Calculated properties

## GeO5W [Pmma], +1% uniaxial strain along [100]
MACE-MPA-0 (machine-learned potential) results
strain energy per atom: 0.789 meV atom⁻¹
tension-positive uniaxial stress: 2.213 GPa

## BN [P-6m2], +1% uniaxial strain along [11-20], other dimensions held
DFT (LDA) results
strain energy per atom: 2.455 meV atom⁻¹
tension-positive uniaxial stress: 9.271 GPa

## O2Zr [P42/nmc], +3% uniaxial strain along [110], other dimensions held
rigid-ion Morse (force field) results
remark: doubtful
strain energy per atom: 19.76 meV atom⁻¹
tension-positive uniaxial stress: 18.72 GPa

## C2SiZr [P3m1], +2% biaxial strain in the (0001) plane
DFT (r2SCAN) results
strain energy per atom: 10.06 meV atom⁻¹
avg. in-plane stress (+ = tension): 5.906 GPa

## Mo2S3Se [P-3m1], +4.5% shear strain between [1-100] and [11-20]
MACE-MPA-0+D3(BJ) (machine-learned potential) results
strain energy per atom: 12.13 meV atom⁻¹
shearing stress (τ): 4.668 GPa

## wurtzite CdTe, +1% biaxial strain in the (0001) plane, other dimensions held
DFT-PBEsol results
strain energy per atom: 1.586 meV atom⁻¹
avg. in-plane stress (+ = tension): 0.905 GPa

## Ga2SeTe3Tl2 [Fmm2], +1.5% uniaxial strain along [100], other dimensions held
DFT-PBEsol results
strain energy per atom: 1.330 meV atom⁻¹
tension-positive uniaxial stress: 1.076 GPa

## GeSeSnTe [Pmm2], +1.5% biaxial strain in the (001) plane
DFT (r2SCAN) results
strain energy per atom: 3.488 meV atom⁻¹
avg. in-plane stress (+ = tension): 1.336 GPa

## HfN2Ti [Pmmn], +3% biaxial strain in the (001) plane, other dimensions held
PET-OMat-S (machine-learned potential) results
strain energy per atom: 34.60 meV atom⁻¹
avg. in-plane stress (+ = tension): 16.02 GPa

## Al5Ti2W [Pmm2], -1% biaxial strain in the (001) plane
EAM (force field) results
strain energy per atom: 0.567 meV atom⁻¹
avg. in-plane stress (+ = tension): -0.548 GPa

## wurtzite GaN [P63mc], -2.4% uniaxial strain along [1-100]
DFT-PBEsol results
strain energy per atom: 6.090 meV atom⁻¹
tension-positive uniaxial stress: -6.965 GPa

## SiSn [Pmma], -3.6% biaxial strain in the (100) plane
PET-MAD-S 1.6 (machine-learned potential) results
strain energy per atom: 25.59 meV atom⁻¹
avg. in-plane stress (+ = tension): -4.324 GPa

## B31 MnP, +3% uniaxial strain along [010]
DFT-PBE results
remark: doubtful
strain energy per atom: 5.361 meV atom⁻¹

## Al2CuIr [P4/mmm], -3% biaxial strain in the (100) plane, other dimensions held
DFT-PBE results
remark: doubtful
strain energy per atom: 30.91 meV atom⁻¹

## ε-Fe2N-type CW2, +2.4% biaxial strain in the (10-10) plane, other dimensions held
PET-OMat-S (machine-learned potential) results
strain energy per atom: 31.75 meV atom⁻¹
avg. in-plane stress (+ = tension): 15.66 GPa

## AlN, +3.6% biaxial strain in the (0001) plane
PET-MAD-S 1.6 (machine-learned potential) results
strain energy per atom: 33.71 meV atom⁻¹
avg. in-plane stress (+ = tension): 13.49 GPa